DFT results

NbTiCSi [R3m, #160] by DFT-PBE -> DOS near E_F (about ±0.2 eV) 0.589 states/eV per atom, average band velocity magnitude at E_F 4.221 10⁵ m/s
Ni3PtGeSi3 [Pm, #6], (010)-plane biaxial strain: +4.5% by DFT-PBEsol -> DOS near E_F (about ±0.2 eV) 0.355 states/eV per atom, E_strain 21.12 meV atom⁻¹, avg. in-plane stress (+ = tension) 4.718 GPa